{"compound": "DyRhBi", "space_group": "P-62m", "method": "DFT (r2SCAN)", "V/N [Å3/atom]": 22}